Computed values

With r²SCAN, we obtain for orthorhombic Y3Fe (space group No. 63) a volume of 27.3 Å³/atom. Calculations on tetragonal NbCuGeSi (space group No. 129) with r²SCAN yield a volume of 14.6 Å³/atom.